Computed values

When Ge2ScTb2 [P4/mbm] is calculated with DFT (r2SCAN) (remark: 4f moments left out), the net magnetization is 0.11 μ_B/atom. When Mo2N6W [P1] is calculated with DFT (r2SCAN), the V/N is 14.4 Å^3/atom.